At the DFT (r2SCAN) level, Cr at the coincidence interface of Mo(110) with bcc Ta(110) (most stable site, one solute atom per 0.63 nm², matched at 9:8 surface cells, rotated by 19.5°, Ta strained by 1.1% and 1.1%) (remark: an idealized interface, with no sites tried inside the Ta; an atom of the conductor has entered the other material) shows a r$_{min}$(Cr–Mo) measured from the solute of 2.51 Å, a r$_{min}$(Cr–Ta) measured from the solute of 2.58 Å, a Bader charge of the chromium solute of -0.26 e, a Hirshfeld magnetic moment of the Cr solute of 0.00 μ_B and a chromium solute atomic volume from Voronoi analysis of 15.2 Å3.